Q: What does r2SCAN with spin–orbit coupling give for free holes in α-PbO2-type magnesium fluoride (remark: The holes are so heavy that they may hop rather than move in bands, which the calculation assumes)?
A: The Seebeck coefficient at 900 K (doping 1e+18 per cm³) is 955 μV/K, the Seebeck coefficient at 900 K (doping 1e+19 per cm³) is 757 μV/K, the Seebeck coefficient at 900 K (doping 1e+20 per cm³) is 559 μV/K and the Seebeck coefficient at 900 K (doping 1e+21 per cm³) is 361 μV/K.

Task: estimate the r2SCAN result for RuO(PO$_{4}$) (C2/c) (T = 300 K).
Answer: frequency below which heat is carried in 100 nm grains (50%) 105 cm-1 and frequency below which heat is carried in 100 nm grains (90%) 375 cm-1

Task: estimate the r2SCAN result for V7S8 (P-1) (at 600 K).
Answer: cubic forces at classical thermal displacements percent of harmonic 24, four phonon percent of heat carrying phonons scattering 7 and tunnelling percent of conductivity 8

Q: What does r2SCAN+rVV10 give for Ge3Te2Se (P3m1) (at 300 K)?
A: The median free path (heat carriers) is 9.7 nm, the median speed (heat carriers) is 1.6 km/s and the median lifetime (heat carriers) is 5.4 ps.